Simulation summary

formula & system & theory & remark & relative energy of the parent bulk polymorph, referenced to bulk monoclinic P21/c [meV per cation] \\
\hline
a free-standing (111) film of 5 cation layers cut from polar orthorhombic (Pca21) ZrO2 & polar axis c, with 4 × (O replaced by NH) on each face per 46 Å² cell & one-shot HSE06 on r2SCAN+rVV10 orbitals and geometries & not checked against measurements & 62.4 \\
free-standing (100) slab of tetragonal (P42/nmc) HfO2 with 8 cation layers & NH3 adsorbed on both surfaces at 1 per 37 Å² each, indexed to lattice parameters 3.6, 3.6 and 5.2 Å & LDA on r2SCAN+rVV10 geometries & not checked against measurements & 114.6 \\
isolated slab with 8 metal-atom layers built from bulk ferroelectric Pca21 Hf0.5Zr0.5O2 in the (011) orientation & polar axis c, Hf and Zr in alternate planes, with 2 × (F⁻ added on the positive face and O replaced by F on the negative face) per 37 Å² cell, faces named by its polarization as cut & LDA on r2SCAN+rVV10 geometries & not checked against measurements & 43.3 \\